Calculated properties

| Compound | Space group | Case | Theory | Spin density integrated over the atom's Voronoi cell [electrons] |
|---|---|---|---|---|
| diamond cubic silicon | Fd-3m | Fe on a lattice site, charge 0, spin 2, about Cs symmetry, nucleus: Si with 3 Si at 2.33 to 2.37 Å and 1 Fe at 2.39 Å, 2.39 Å from the atom with the most spin, mean of 2 alike | DD-PBE0 on HSE06 geometries | 0.089 |